crystal & case & functional & remark & Gibbs energy rise at 25 °C (between the two points that set ωB97M-V's barrier) [kJ/mol] \\
\hline
aqueous cleavage of the Hf-O bond of Hf(OH)3-OAl(OH)2(H2O) (a cluster model of doped or mixed HfO2) by HF with H3O⁺ & microsolvated by 3 additional H2O, c(preassociated etchant) = 1 mol/L, entering ligand first adds to the metal center & B3LYP-D4/C-PCM & this method missed its lab check; the metal has fewer neighbors than in many solids, so may react far more easily than its film; the metal may hold too few waters; ωB97M-V's barriers on metals are below measured ones; forms with a further bridge, which can be much lower, were left out & 44.6 \\
aqueous-phase B–O bond scission by H2O in the B(OH)F–OSi(OH)$_3$ cluster model of borosilicate glass & microsolvated by 3 additional waters, in pure water, associative channel & B3LYP-D4/C-PCM & this method missed its lab check & 24.6 \\
Si-O cleavage by aqueous acetic acid in a Si(OH)$_2$F-OSiH$_3$ cluster representing SiO$_2$ & plus 3 explicit H2O, etchant conc. 1 M, proceeding associatively & B3LYP-D4/C-PCM & this method missed its lab check & 79.6 \\
Si-N bond scission by aqueous H$_3$PO$_4$ in Si(OH)$_3$-N(SiH$_3$)$_2$ (a model cluster for Si3N4) & plus 3 explicit H2O, etchant conc. 1 M, proceeding associatively & B3LYP-D4/C-PCM & this method missed its lab check; ωB97M-V's Si-N barriers are far below those from measured etch rates & 75.4 \\
the aqueous oxidation of the Ge-Ge bond of GeHF2-GeH3 (a cluster model of germanium) by H2O2 & 3 further explicit waters, etchant at 1 mol/L, multistep oxidation & B3LYP-D4/C-PCM & this method missed its lab check; ωB97M-V's barriers for Ge and SiGe are far above those from measured etch rates & 104.1 \\
silicon–oxygen bond rupture by F⁻ together with NH$_4$⁺ in water for the Si(OSiH$_3$)$_2$(CH$_3$)–OSiH$_3$ cluster representing a low-k organosilicate & reactants plus 3 explicit H2O, preformed etchant complex conc. 1 M, associative mechanism & B3LYP-D4/C-PCM & this method missed its lab check & 90.4 \\
the aqueous cleavage of the Si-N bond of Si(CH3)3-NHSiH3 (a cluster model of SiCN) by F⁻ & 3 further explicit waters, etchant at 1 mol/L, direct path with no adduct & B3LYP-D4/C-PCM & this method missed its lab check; ωB97M-V's Si-N barriers are far below those from measured etch rates & 122.4 \\
aqueous GeH$_2$(SiH$_3$)-SiH$_3$ + HF reaction (Ge–Si cleavage, SiGe cluster model) & 3 additional explicit water molecules, 1 M etchant, direct pathway without adduct formation & B3LYP-D4/C-PCM & this method missed its lab check; ωB97M-V's barriers for Ge and SiGe are far above those from measured etch rates & 180.8 \\
oxidation reaction between aqueous ethaneperoxoic acid and the silicon-germanium bond of Si(OSiH$_3$)$_3$-GeH$_3$ (cluster representation of SiGe with its native oxide on top) & 3 additional explicit water molecules, 1 M etchant, stepwise oxidation & B3LYP-D4/C-PCM & this method missed its lab check; ωB97M-V's barriers for Ge and SiGe are far above those from measured etch rates & 73.3 \\
aqueous-phase Si-N cleavage by HF + AcOH in Si(NH$_2$)$_3$-NHSiH$_3$ (SiN cluster model) & reactants plus 3 explicit H2O, preformed etchant complex conc. 1 M, associative mechanism & B3LYP-D4/C-PCM & this method missed its lab check; probably overstates the barrier, as another protonated group would leave first; ωB97M-V's Si-N barriers are far below those from measured etch rates & 23.3 \\
H$_2$PO$_4$⁻-promoted Si–O bond hydrolysis of the SiO$_2$ cluster model SiF$_3$-OSiH$_3$ in water & plus 3 explicit H2O, etchant conc. 1 M, proceeding associatively & B3LYP-D4/C-PCM & this method missed its lab check & 54.9 \\
aqueous cleavage of the Si-O bond of Si(CH=CH2)(OH)2-OSiH3 (a cluster model of a low-k film or a silane's monolayer) by water (helped by H3PO4) & plus 3 explicit H2O, etchant conc. 1 M, proceeding associatively & B3LYP-D4/C-PCM & this method missed its lab check & 91.0 \\